Computed values

Q: What does DFT-r2SCAN give for a Ga atom (bonded to 4 O; 2.88 Å from the defect) at an O vacancy (charge +2; the missing O was bonded to 2 Ga and 1 Zn; nearest metals Ga at 2.5 Å, Zn at 2.7 Å, Ga at 2.7 Å, Ga at 2.9 Å and Ga at 3.1 Å) in a-InGaZnO (In:Ga:Zn = 1:2:1) (remark: such values missed their lab check; a learned potential made the glass)?
A: The quadrupole coupling C_Q of ⁷¹Ga is -10.5 MHz and the field-gradient asymmetry η is 0.67.

Task: estimate the HSE06 on r2SCAN geometries result for a Ga atom (bonded to 5 O; 2.88 Å from the defect) at interstitial H (charge +1; as a hydroxyl; nearest metals Zn at 2.3 Å, Ga at 2.3 Å, Zn at 2.8 Å, Ga at 2.9 Å and Ga at 3.0 Å) in amorphous In-Ga-Zn oxide (In:Ga:Zn = 1:3:2) (remark: such values missed their lab check; a learned potential made the glass; includes a lasting rearrangement of the glass).
Answer: quadrupole coupling C_Q of ⁷¹Ga -12.9 MHz

Task: estimate the DFT-r2SCAN result for a Ga atom (bonded to 4 O at 1.81 to 1.88 Å) (the lower in coupling of 2 such) in amorphous ternary oxide containing indium and gallium in a mole ratio of 1 to 5 (defect-free, quenched sample 6) (remark: such values missed their lab check; a learned potential made the glass; the sign means little, as η is near 1).
Answer: quadrupole coupling C_Q of ⁷¹Ga -12.0 MHz and field-gradient asymmetry η 0.96

Task: estimate the HSE06 on r2SCAN geometries result for a Ga atom (bonded to 5 O; 3.91 Å from the defect) at an O vacancy (charge +2; the missing O was bonded to 3 In and 1 Ga; nearest metals Ga at 1.8 Å, In at 2.1 Å, In at 2.1 Å, In at 2.6 Å and Ga at 3.8 Å) in amorphous ternary oxide containing indium and gallium in a mole ratio of 2 to 1 (remark: such values missed their lab check; a learned potential made the glass; includes a lasting rearrangement of the glass).
Answer: quadrupole coupling C_Q of ⁷¹Ga 8.1 MHz

Task: estimate the HSE06 on r2SCAN geometries result for a Ga atom (bonded to 4 O at 1.80 to 1.89 Å) in amorphous ternary oxide containing gallium and zinc in a mole ratio of 5 to 1 (defect-free, quenched sample 6) (remark: such values missed their lab check; a learned potential made the glass; the sign means little, as η is near 1).
Answer: quadrupole coupling C_Q of ⁷¹Ga -16.1 MHz

Task: estimate the LAK on r2SCAN geometries result for a Ga atom (bonded to 4 O; 3.36 Å from the defect) at an O vacancy holding one H (charge -1; as H on metal; the missing O was bonded to 2 Ga and 1 Zn; nearest metals Ga at 1.4 Å, Ga at 2.0 Å, Zn at 2.0 Å, Ga at 3.3 Å and Ga at 3.5 Å) in amorphous ternary oxide containing gallium and zinc in a mole ratio of 1 to 1 (remark: such values missed their lab check; a learned potential made the glass; metals trap two of the electrons; includes a lasting rearrangement of the glass).
Answer: quadrupole coupling C_Q of ⁷¹Ga 18.6 MHz

Q: What does HSE06 on r2SCAN geometries give for a Ga atom (bonded to 4 O at 1.86 to 1.90 Å) in a-InGaZnO (In:Ga:Zn = 1:4:1) (defect-free, quenched sample 5) (remark: such values missed their lab check; a learned potential made the glass; the sign means little, as η is near 1)?
A: The quadrupole coupling C_Q of ⁷¹Ga is 18.0 MHz.

Task: estimate the DFT-r2SCAN result for a Ga atom (bonded to 4 O at 1.84 to 1.95 Å) in amorphous In-Ga oxide (In:Ga = 1:1) (defect-free, quenched sample 7) (remark: such values missed their lab check; a learned potential made the glass).
Answer: quadrupole coupling C_Q of ⁷¹Ga 16.8 MHz and field-gradient asymmetry η 0.85